Computed values

ω-tantalum metal / PBE+SOC / density of states within about 0.2 eV of the Fermi energy 1.063 states/eV per atom / Fermi-surface average of vF 4.151 10⁵ m/s
Ru2CuAl [Pmn21] / DFT-PBE / density of states within about 0.2 eV of the Fermi energy 0.934 states/eV per atom
intermetallic Pt3IrAl4 [R3] / DFT-PBE / density of states within about 0.2 eV of the Fermi energy 0.458 states/eV per atom
intermetallic MgAgCu [Imma], -1% [010] uniaxial strain / PW91 / density of states within about 0.2 eV of the Fermi energy 0.385 states/eV per atom
strontium hafnium ruthenium oxide (Sr2HfRuO6) [P4/mmm] / DFT-PBE / density of states within about 0.2 eV of the Fermi energy 0.264 states/eV per atom
Ti5Al2C3 MAX phase, biaxially strained by +1% in the (0001) plane / DFT-PBEsol / density of states within about 0.2 eV of the Fermi energy 0.300 states/eV per atom
intermetallic LaNdBi2 [R-3m], biaxially strained by +1.5% in the (0001) plane / DFT-PBE / density of states within about 0.2 eV of the Fermi energy 1.566 states/eV per atom / Fermi-surface average of vF 1.220 10⁵ m/s / spin polarisation near the Fermi level 84.00 % / largest local magnetic moment (spin contribution) 3.135 Bohr magnetons / E_strain 2.816 meV atom⁻¹ / avg. in-plane stress (+ = tension) 0.851 GPa
barium calcium palladium arsenide (BaCaPd4As4) [I4/mmm] / DFT (r2SCAN) / density of states within about 0.2 eV of the Fermi energy 0.295 states/eV per atom
HfNbCN [R3m], +1.5% uniaxial strain along [1-100] / DFT-PBE / density of states within about 0.2 eV of the Fermi energy 0.344 states/eV per atom / Fermi-surface average of vF 6.506 10⁵ m/s / E_strain 3.441 meV atom⁻¹ / uniaxial stress σ (positive in tension) 6.205 GPa
zirconium vanadium sulfide (ZrVS4), ultrathin sheet / DFT-PBEsol / density of states within about 0.2 eV of the Fermi energy 0.536 states/eV per atom / spin polarisation near the Fermi level 69.49 % / largest local magnetic moment (spin contribution) 0.804 Bohr magnetons
Ge4Si3C3 [R3m] / rev-vdW-DF2 / density of states within about 0.2 eV of the Fermi energy 0.234 states/eV per atom
intermetallic LiAu3 [I4/mmm] / PBE+D3(BJ) / density of states within about 0.2 eV of the Fermi energy 0.222 states/eV per atom / Fermi-surface average of vF 11.11 10⁵ m/s